Computed values

| crystal | symmetry | case | theory | remark | result |
|---|---|---|---|---|---|
| Ca2SnF8 | C2/m | - | vdW-DF | - | calculated VBM–CBM gap 3.7 eV |
| Zr2VAuN | P4/mmm | - | DFT (PBEsol) | - | calculated VBM–CBM gap 0.0 eV |
| LaScN2 | Cmmm | on the lattice of YScN2 | DFT (r2SCAN) | - | electronic DOS in a window of about ±0.4 eV centered on the Fermi energy 0.132 states/eV per atom |
| Sr2Sc3InO8 | Cm | (100) biaxial strain, ε = +1.5% | DFT (r2SCAN) | - | minimum optical phonon frequency ω_min at the Γ point (imaginary modes negative) 81.17 1/cm |
| AgHg2GaTe4 | I-42m | - | PET-OMAD-S+D3(BJ) (machine-learned potential) | - | average volume per atom 31 Å3/atom |
| TaRuBi | F-43m | - | DFT (PBEsol) | - | harmonic average of the effective mass of holes over crystal directions 0.651 mₑ; Voigt–Reuss–Hill shear modulus 57.73 GPa; Hill-averaged Young's modulus 155.9 GPa; elastic tensor component C11 262.7 GPa; elastic tensor component C12 129.1 GPa |
| AgSbF6 | R-3 | - | HISS | without LO-TO splitting | highest phonon wavenumber at q = 0 (without LO–TO splitting) 670 1/cm |
| CaSr3S4 | P4/mmm | (100) biaxial strain, ε = +3% | MVS | - | calculated Eg^dir 3.086 eV |